First-principles data

| formula | space group | method | remark | energy of formation [eV per atom] |
|---|---|---|---|---|
| francium potassium hydride Fr2KH3 | No. 139 | LDA+SOC | - | -0.22 |
| TiAg2 intermetallic | No. 191 | OFR2 | doubtful: it includes the strain energy of another functional's geometry | 0.08 |
| ScAgZnAl intermetallic | No. 216 | PET-OMAD-S (machine-learned potential) | - | -0.36 |
| BeCu2GeSe3S | Cm | PET-OMAD-S (machine-learned potential) | - | -0.40 |
| PbHg4S3Se2 | C2/m | LDA | doubtful: it includes the strain energy of another functional's geometry | -0.23 |
| Nb2OS3 | No. 6 | LDA | doubtful: it includes the strain energy of another functional's geometry | -1.72 |
| ZrNbMo intermetallic | No. 156 | HSE06 | - | 0.03 |
| Cs2RbRhF6 | R-3 | r2SCAN | doubtful | -2.64 |